According to r2SCAN + Boltzmann transport with a constant mean free path, hexagonal Li-Pd compound LiPd in P-6m2 (r2SCAN-relaxed structure) (remark: not checked against measurements) has a relative resistivity change in a transverse magnetic field (orbital effect, averaged over three axes, B times mean free path of 100 T nm) of 0.33 %, a relative resistivity change in a transverse magnetic field (orbital effect, averaged over three axes, B times mean free path of 1000 T nm) of 10 %, a three-axis-averaged longitudinal orbital magnetoresistance at Bλ = 100 T·nm of 0.008 % and a three-axis-averaged longitudinal orbital magnetoresistance at Bλ = 1000 T·nm of 0.26 %.
According to LC-ωPBE-D3(BJ)/SMD//B3LYP-D4 with no outer waters, the reaction [SnF2(OH)4]²⁻ + HF ⇌ [SnF3(OH)3]²⁻ + H2O in aqueous solution (remark: not checked against measurements, and ωB97M-V/SMD's mean absolute error on binding constants is 8.1 log units) has a logarithm of the equilibrium constant (log_10 K) at 25 °C of 10.6.
According to r2SCAN+rVV10, atomic N adsorbed on bare Al(111) (coverage 0.91 per nm²) has a distortion energy of the surface on adsorption of 0.13 eV, an interaction energy of the strained adsorbate and surface in the distortion/interaction analysis of -6.43 eV, a nonlocal vdW term of the adsorption energy of -0.07 eV, a change in zero-point energy upon adsorption of 0.10 eV and a maximum harmonic frequency of the adsorbate of 719 cm^-1.
According to r2SCAN ΔSCF on r2SCAN+rVV10 geometries, a C atom (in C6H5S; bonded to H and 2 C, and to Mo of the surface; C-C 1.43 to 1.46 Å, C-surface Mo 2.23 Å; one of 2 alike) of reacted PhSH (split into C6H5S (on Mo) and H (on Mo)) on bare (110)-oriented molybdenum surface (at a coverage of 0.89/nm²) (remark: not checked against measurements; other products may be lower) has a core-level C 1s binding-energy shift (relative to C bonded to H and 2 C in gaseous PhSH, 1.39 and 1.39 Å from its heavy neighbours, after adding the adsorbate-free surface's work function) of -1.72 eV, an initial-state part of the C 1s shift (relative to C bonded to H and 2 C in gaseous PhSH, 1.39 and 1.39 Å from its heavy neighbours, after adding the adsorbate-free surface's work function) of 1.07 eV and a final-state (screening) part of the C 1s shift (relative to C bonded to H and 2 C in gaseous PhSH, 1.39 and 1.39 Å from its heavy neighbours, after adding the adsorbate-free surface's work function) of -2.79 eV.
According to r2SCAN on r2SCAN+rVV10 geometries, a C atom (bonded to O and Co; one of 2 alike) of intact adsorbed Co(CO)3(NO) on clean NiSi(010) surface (indexed in Pnma with b as the shortest axis) (at a coverage of 0.89/nm²) (remark: the thin slab distorts; the surface is metastable, as it has a lower form; partly dissociated, with a bond stretched by over 18%; a bond of the surface opens) has a Bader charge on C in the ground state of 0.97 e, a final-state Bader charge of C, including the core-hole charge of 0.35 e, a Bader electrons gained by the adsorbate upon core-hole creation (overestimates the charge transfer) of 0.89 and a full span of initial-state C 1s XPS shifts within the set of like atoms (highest − lowest) of 0.07 eV.
According to r2SCAN+rVV10, the band of the Ge-H stretch of GeH bonded to three Ge (one mode per cell) at the reacting site before the step Ge-H* + HfCl4 → Ge-Cl* + HfHCl3 on Ge(100)-(2×1), with one H on each dimer atom (1.3 nm² cell) (remark: not checked against measurements; this method's intensities are noisy on Si and Ge, and weak ones by twofold or more) has an IIR per cell (E ⊥ surface) of 28 km/mol.
At the HSE06 at r2SCAN's lattice level, interstitial H next to interstitial H in HfO2 in Pca21 (charge 0, C1 symmetry, local vibrational mode: the 2nd highest of 4, a rattling of H2 mixed with its rotation, which is far from harmonic) shows a harmonic wavenumber ν̃ of 1211 cm^-1.
According to r2SCAN on HSE06 geometries, zinc replacing gallium in monoclinic Ga2O3 (charge +1, spin 1, on the Ga site with 4 O at a mean 1.84 Å, about Cs symmetry, nucleus: Ga with 4 O at 1.82 to 1.87 Å, 3.22 Å from the atom with the most spin, mean of 2 alike) has a ⁶⁹Ga quadrupole coupling constant of 20.3 MHz and a net unpaired spin inside the atomic Voronoi polyhedron of -0.003 electrons.
According to transition-state theory on rev-vdW-DF2//r2SCAN+rVV10 (no better than guessing on published processes), the initial uptake of HfCl4 after the inhibitor 3-hexyne (100 Pa; a full layer wherever it stays) on Cu(111) (bare) versus SiOCH, represented by methylated amorphous SiO2 with 2.8 Si–CH3 and 1.4 OH per nm² (10 Pa precursor partial pressure) (remark: this method missed its lab check on sticking probabilities; first steps on ideal surfaces, not a film's selectivity; one patch of a glass that a learned potential made; the limits are for a further step that takes 1 s or no time; the slab may have a lower form; this approach missed its lab check on selectivity; uptake on Cu(111) is rough) has a lower limit of log10 of the uptake-rate ratio Cu(111)/SiOCH at 150 °C of -7.3, a lower limit of log10 of the uptake-rate ratio Cu(111)/SiOCH at 250 °C of -11.6, a lower limit of log10 of the uptake-rate ratio Cu(111)/SiOCH at 350 °C of -8.7, an upper limit of the log10 uptake-rate ratio Cu(111)/SiOCH at 150 °C of 1.5, an upper limit of the log10 uptake-rate ratio Cu(111)/SiOCH at 250 °C of -0.4 and an upper limit of the log10 uptake-rate ratio Cu(111)/SiOCH at 350 °C of 2.3.
According to HSE06 on r2SCAN geometries, an In atom (neighbours O at 2.05, 2.12, 2.13, 2.15 and 2.35 Å; nearest metal In at 3.10 Å; 2.44 Å from the defect) at interstitial H (charge +1; as a hydroxyl; nearest metals In at 2.4 Å, In at 2.8 Å, Zn at 2.8 Å, In at 2.8 Å and In at 2.9 Å) in amorphous mixed oxide of indium, gallium and zinc in the atomic proportions 3:1:1 (remark: such values missed their lab check, which had only other elements; a learned potential made the glass) has a ¹¹⁵In C_Q of -199 MHz and an electric-field-gradient (EFG) asymmetry η of 0.36.
According to ωB97X-D3(BJ), the bimolecular gas-phase addition step H2O + CrO2Cl2 → CrO(OH)2Cl2 has a q(Cr) (Hirshfeld, product) of 0.72 e.
At the HSE06 level, wurtzite-structure GaN containing 4.17 at.% strontium and 4.17 at.% hafnium relative to total cations (fully relaxed, single Ga44Sr2Hf2N48 SQS, single domain) (remark: not checked against measurements) shows an elastic stiffness constant C11 of 326 GPa, an elastic stiffness constant C12 of 131 GPa, an elastic stiffness constant C13 of 104 GPa, an elastic stiffness constant C33 of 338 GPa and an elastic stiffness constant C44 of 89 GPa.